DFT results

Formula & Symmetry & System & Method & Result \\
\hline
tetragonal Y$_{3}$CoRu$_{2}$ & P4/mmm & 99Ru Mössbauer spectrum & DFT-r2SCAN & Ru isomer shift δ (vs. Ru metal) -0.16 mm/s; e²qQ for Ru 0.07 mm/s \\
ScTa2Ru & Immm & 99Ru Mössbauer spectrum & DFT-r2SCAN & Ru isomer shift δ (vs. Ru metal) -0.01 mm/s; e²qQ for Ru -0.36 mm/s; electric field gradient (EFG) V$_{zz}$ at ruthenium nuclei -4.61 ×10²¹ V/m²; (V$_{xx}$ − V$_{yy}$)/V$_{zz}$ at the Ru site 0.61 \\
cubic MgTaRuRh & F$\bar{4}$3m & 99Ru Mössbauer spectrum & DFT-r2SCAN & Ru isomer shift δ (vs. Ru metal) -0.22 mm/s; e²qQ for Ru 0.00 mm/s \\
cubic Cs$_{2}$AgRuCl$_{6}$ & Fm$\bar{3}$m & 99Ru Mössbauer spectrum & r2SCAN+rVV10 & Ru isomer shift δ (vs. Ru metal) -0.71 mm/s; e²qQ for Ru 1.36 mm/s; electric field gradient (EFG) V$_{zz}$ at ruthenium nuclei 17.6 ×10²¹ V/m²; (V$_{xx}$ − V$_{yy}$)/V$_{zz}$ at the Ru site 0.00 \\
Ca6RuSb2 & P-62m & 99Ru Mössbauer spectrum & r2SCAN+rVV10 & Ru isomer shift δ (vs. Ru metal) -0.12 mm/s; e²qQ for Ru 0.61 mm/s; electric field gradient (EFG) V$_{zz}$ at ruthenium nuclei 7.92 ×10²¹ V/m²; (V$_{xx}$ − V$_{yy}$)/V$_{zz}$ at the Ru site 0.00 \\
tetragonal RuPd$_{3}$In$_{4}$ & P4/mmm & 99Ru Mössbauer spectrum & DFT-r2SCAN & Ru isomer shift δ (vs. Ru metal) -0.80 mm/s; e²qQ for Ru 0.16 mm/s; electric field gradient (EFG) V$_{zz}$ at ruthenium nuclei 2.08 ×10²¹ V/m²; (V$_{xx}$ − V$_{yy}$)/V$_{zz}$ at the Ru site 0.00 \\
tetragonal TiTaMnRu & P4mm & 99Ru Mössbauer spectrum & DFT-r2SCAN & Ru isomer shift δ (vs. Ru metal) 0.05 mm/s; e²qQ for Ru -0.04 mm/s; electric field gradient (EFG) V$_{zz}$ at ruthenium nuclei -0.56 ×10²¹ V/m²; (V$_{xx}$ − V$_{yy}$)/V$_{zz}$ at the Ru site 0.00 \\
BaPdRuO6 & P312 & 99Ru Mössbauer spectrum & DFT-r2SCAN & Ru isomer shift δ (vs. Ru metal) 0.26 mm/s; e²qQ for Ru 0.47 mm/s; electric field gradient (EFG) V$_{zz}$ at ruthenium nuclei 6.12 ×10²¹ V/m²; (V$_{xx}$ − V$_{yy}$)/V$_{zz}$ at the Ru site 0.76 \\
monoclinic Sr$_{2}$Ru$_{2}$BP$_{2}$ & C2/m & 99Ru Mössbauer spectrum & DFT-r2SCAN & Ru isomer shift δ (vs. Ru metal) -0.14 mm/s; e²qQ for Ru 0.32 mm/s; electric field gradient (EFG) V$_{zz}$ at ruthenium nuclei 4.17 ×10²¹ V/m²; (V$_{xx}$ − V$_{yy}$)/V$_{zz}$ at the Ru site 0.09 \\
Nb2MnRu & Fm-3m & 99Ru Mössbauer spectrum & DFT-r2SCAN & Ru isomer shift δ (vs. Ru metal) 0.24 mm/s; e²qQ for Ru -0.12 mm/s; electric field gradient (EFG) V$_{zz}$ at ruthenium nuclei -1.59 ×10²¹ V/m²; (V$_{xx}$ − V$_{yy}$)/V$_{zz}$ at the Ru site 0.00 \\
monoclinic CoNi$_{4}$Ru & C2/m & 99Ru Mössbauer spectrum & DFT-r2SCAN & Ru isomer shift δ (vs. Ru metal) -0.06 mm/s; e²qQ for Ru -0.04 mm/s; electric field gradient (EFG) V$_{zz}$ at ruthenium nuclei -0.50 ×10²¹ V/m²; (V$_{xx}$ − V$_{yy}$)/V$_{zz}$ at the Ru site 0.94 \\
trigonal LaScRuO$_{6}$ & P312 & 99Ru Mössbauer spectrum & DFT-r2SCAN & Ru isomer shift δ (vs. Ru metal) 0.29 mm/s; e²qQ for Ru 0.15 mm/s; electric field gradient (EFG) V$_{zz}$ at ruthenium nuclei 1.97 ×10²¹ V/m²; (V$_{xx}$ − V$_{yy}$)/V$_{zz}$ at the Ru site 0.00 \\
LaRu2Sn2B & P4/mmm & 99Ru Mössbauer spectrum & DFT-r2SCAN & Ru isomer shift δ (vs. Ru metal) -0.53 mm/s; e²qQ for Ru 0.28 mm/s; electric field gradient (EFG) V$_{zz}$ at ruthenium nuclei 3.59 ×10²¹ V/m²; (V$_{xx}$ − V$_{yy}$)/V$_{zz}$ at the Ru site 0.14 \\
rhombohedral AgBi$_{2}$RuO$_{6}$ & R3 & 99Ru Mössbauer spectrum & DFT-r2SCAN & Ru isomer shift δ (vs. Ru metal) -0.04 mm/s; e²qQ for Ru 0.14 mm/s; electric field gradient (EFG) V$_{zz}$ at ruthenium nuclei 1.86 ×10²¹ V/m²; (V$_{xx}$ − V$_{yy}$)/V$_{zz}$ at the Ru site 0.15 \\
La5Ru2Pd & I4/mcm & 99Ru Mössbauer spectrum & DFT-r2SCAN & Ru isomer shift δ (vs. Ru metal) 0.17 mm/s; e²qQ for Ru -0.35 mm/s; electric field gradient (EFG) V$_{zz}$ at ruthenium nuclei -4.49 ×10²¹ V/m²; (V$_{xx}$ − V$_{yy}$)/V$_{zz}$ at the Ru site 0.36 \\
tetragonal V$_{2}$RuB$_{2}$ & P4/mbm & 99Ru Mössbauer spectrum & DFT-r2SCAN & Ru isomer shift δ (vs. Ru metal) 0.07 mm/s; e²qQ for Ru 0.82 mm/s; electric field gradient (EFG) V$_{zz}$ at ruthenium nuclei 10.6 ×10²¹ V/m²; (V$_{xx}$ − V$_{yy}$)/V$_{zz}$ at the Ru site 0.00 \\